Calculations on willemite-II Si3N4 [I-43d] (+3.38% shear strain between [001] and [110]) with DFT (PBE) yield a mean distance to the nearest neighbour of 1.749 Å, a shortest distance from N to its first shell of neighbours of 1.744 Å and a longest distance from N to its first shell of neighbours of 1.768 Å.
Calculations on t-ZrO2 (+2% biaxial strain in the (110) plane, other dimensions held) with DFT (PBEsol) yield a mean distance to the nearest neighbour of 2.078 Å, a shortest distance from Zr to its first shell of neighbours of 2.078 Å and a longest distance from Zr to its first shell of neighbours of 2.078 Å.